Cu₃BiPAs₂ (space group P6̄m2)
functional: DFT (LDA)
density of states within about 0.2 eV of the Fermi energy: 0.685 states/eV per atom

TaWIr₃Cu (space group R3m)
functional: DFT (LDA)
density of states within about 0.2 eV of the Fermi energy: 0.858 states/eV per atom

CdI2-type vanadium ditelluride, +3% uniaxial strain along [0001]
functional: DFT (LDA)
density of states within about 0.2 eV of the Fermi energy: 0.750 states/eV per atom
average electron speed at the Fermi level: 3.045 10⁵ m/s
spin polarization P close to the Fermi level: -0.76 %
maximum local spin moment: 0.673 μB
energy relative to the unstrained structure: 1.656 meV/atom
uniaxial tensile stress (negative in compression): 0.539 GPa

NiAl₂ (space group P3̄m1), +1% biaxial strain in the (0001) plane
functional: DFT (LDA)
density of states within about 0.2 eV of the Fermi energy: 0.425 states/eV per atom

Pd6GeSi2 (space group P-6), at 3 GPa
functional: DFT-PBE
density of states within about 0.2 eV of the Fermi energy: 0.240 states/eV per atom

L12 Ni₃Fe (space group Pm3̄m), +2.4% biaxial strain in the (110) plane, other dimensions held
functional: DFT-PBEsol
density of states within about 0.2 eV of the Fermi energy: 0.767 states/eV per atom
spin polarization P close to the Fermi level: -60.26 %
maximum local spin moment: 2.888 μB
energy relative to the unstrained structure: 18.48 meV/atom
average in-plane normal stress (+ tensile, − compressive): 11.18 GPa
experiment: unstrained Ni3Fe (Pm-3m): ordered moment = 3 μB (for Fe, ordered alloy, approximate value, neutron scattering)

W₄GaAlC₂ (space group P6̄m2), -1% uniaxial strain along [0001]
functional: DFT-PBEsol
density of states within about 0.2 eV of the Fermi energy: 0.538 states/eV per atom
energy relative to the unstrained structure: 0.874 meV/atom
uniaxial tensile stress (negative in compression): -1.912 GPa

TaMoS₄, sheet, +4.5% biaxial strain in its plane
functional: DFT-PBEsol
density of states within about 0.2 eV of the Fermi energy: 0.379 states/eV per atom
energy relative to the unstrained structure: 56.89 meV/atom
avg. in-plane σ2D (tension > 0): 6.246 N/m

Si₅C₃ (space group R3m), at 3 GPa
functional: r2SCAN+D3(BJ)
density of states within about 0.2 eV of the Fermi energy: 0.263 states/eV per atom

Heusler TiCo₂Sn (space group Fm3̄m)
functional: DFT-r2SCAN
density of states within about 0.2 eV of the Fermi energy: 0.215 states/eV per atom
average electron speed at the Fermi level: 4.388 10⁵ m/s
spin polarization P close to the Fermi level: 98.87 %
modulus of rigidity (Hill average): 91.35 GPa
polycrystalline Young's modulus (Hill): 232.8 GPa
stiffness matrix element C11: 259.7 GPa

CdMnO2 (space group R-3m), +2.4% biaxial strain in the (0001) plane
functional: DFT-PBE
remark: doubtful
density of states within about 0.2 eV of the Fermi energy: 0.146 states/eV per atom
spin polarization P close to the Fermi level: 84.89 %

sulfur (S) (space group Cmmm)
functional: BLYP
density of states within about 0.2 eV of the Fermi energy: 0.534 states/eV per atom
average electron speed at the Fermi level: 13.60 10⁵ m/s

CaY₆Li (space group P6̄m2)
functional: DFT-PBE
density of states within about 0.2 eV of the Fermi energy: 2.048 states/eV per atom

PdIn (space group Pm-3m), +3% biaxial strain in the (001) plane
functional: WC
density of states within about 0.2 eV of the Fermi energy: 0.370 states/eV per atom
energy relative to the unstrained structure: 9.022 meV/atom
average in-plane normal stress (+ tensile, − compressive): 2.713 GPa

Cu2NI (space group I-4m2), at 8 GPa
functional: DFT-r2SCAN
density of states within about 0.2 eV of the Fermi energy: 0.591 states/eV per atom
average electron speed at the Fermi level: 3.655 10⁵ m/s

TaWMo6 (space group Pm), +1% biaxial strain in the (001) plane, other dimensions held
functional: DFT-PBEsol
density of states within about 0.2 eV of the Fermi energy: 0.553 states/eV per atom
energy relative to the unstrained structure: 5.551 meV/atom
average in-plane normal stress (+ tensile, − compressive): 6.007 GPa

NbZrCN (space group R3m)
functional: DFT-PBE
density of states within about 0.2 eV of the Fermi energy: 0.339 states/eV per atom
average electron speed at the Fermi level: 6.496 10⁵ m/s

gamma-TiAl (space group P4/mmm), +2.4% biaxial strain in the (100) plane
functional: DFT-PBEsol
density of states within about 0.2 eV of the Fermi energy: 0.923 states/eV per atom
average electron speed at the Fermi level: 3.673 10⁵ m/s
energy relative to the unstrained structure: 12.74 meV/atom
average in-plane normal stress (+ tensile, − compressive): 5.194 GPa

ordered Ga₀.₂₅Al₀.₇₅As (space group P3̄m1)
functional: DFT-PBEsol
density of states within about 0.2 eV of the Fermi energy: 0.300 states/eV per atom

ordered Ta₀.₄Nb₀.₆P (space group Immm)
functional: DFT-r2SCAN
density of states within about 0.2 eV of the Fermi energy: 0.624 states/eV per atom

Zr₂TiMoN₄ (space group I4̄m2), +2% biaxial strain in the (001) plane, other dimensions held
functional: DFT-PBEsol
density of states within about 0.2 eV of the Fermi energy: 0.572 states/eV per atom
energy relative to the unstrained structure: 18.32 meV/atom
average in-plane normal stress (+ tensile, − compressive): 12.91 GPa

InCu₂ (space group P3̄m1), on the lattice of AgCu2
functional: LAK
density of states within about 0.2 eV of the Fermi energy: 0.283 states/eV per atom

TaRuRhCo (space group Pmmm), +3% uniaxial strain along [010]
functional: DFT-PBE
density of states within about 0.2 eV of the Fermi energy: 0.916 states/eV per atom
average electron speed at the Fermi level: 3.741 10⁵ m/s
energy relative to the unstrained structure: 9.026 meV/atom
uniaxial tensile stress (negative in compression): 6.889 GPa

AlCu (space group Pmmn)
functional: PBE+D3(BJ)
density of states within about 0.2 eV of the Fermi energy: 0.240 states/eV per atom
average electron speed at the Fermi level: 8.405 10⁵ m/s